At the r²SCAN+rVV10 level, a loss peak (mostly the O-H stretch of OH bonded to Si) in the infrared difference spectrum (after less before, reacting groups only, field normal to the surface, 20 cm-1 line width) of the step O-SiMe3* + GaMe3 → O-GaMe2* + SiMe4 (earlier: SiMe3(NMe2) binds at O-H and loses NMe2 as HNMe2) on α-cristobalite SiO2(101) with 4.9 single silanols per nm² (1.6 nm² cell) (remark: not checked against measurements; the product may have lower forms) shows a magnitude of the negative IR difference peak per cell, as the intensity of one line of equal height of 31 km/mol.